Compound, Functional, d_min (film–substrate) [Å], Interface dipole [eV]
Fd-3m LaRu2(100) on Fm-3m SrO(100), r2SCAN+rVV10, 2.11, 2.16